Computed values

amorphous HfO2 with 6.7 OH per nm², then with OH replaced by Cl at 6.7 per nm², recoil ejection of HfCl4 from the surface, 11.8 eV recoil along the outward surface normal applied to HfCl4 as a unit, bridging ligands included, 2 Hf-O and 4 Cl-Hf surface bonds, Hf 2.37 Å beneath the topmost atom, 1.19 nm² supercell, T = 0 K, single MD trajectory / r²SCAN molecular dynamics (remark: a learned potential made the glass) / HfCl4 center-of-mass kinetic energy along the surface normal at 305.03 fs 0.61 eV